Calculations on Y6AsP2S3 (C2/m) with DFT-r2SCAN yield a C46 of -10.3 GPa.
With r²SCAN+U, we obtain for Sr2FeNpO6 (P21/c) a magnetic moment at the Fe site of 3.38 μB and a magnetic moment at the Np site of 1.14 μB.
With r²SCAN+U, we obtain for MgNiPtO4 (Imma) an average Bader charge of Mg of 1.75 e, an average Bader charge of Ni of 1.32 e, an average Bader charge of Pt of 1.59 e and an average Bader charge of O of -1.17 e.
Calculations on Sr2PdTiO6 (P21/c) with DFT-r2SCAN yield an average Bader volume per Sr atom of 15.3 Å³, an average Bader volume per Pd atom of 10.4 Å³, an average Bader volume per Ti atom of 6.7 Å³ and an average Bader volume per O atom of 12.0 Å³.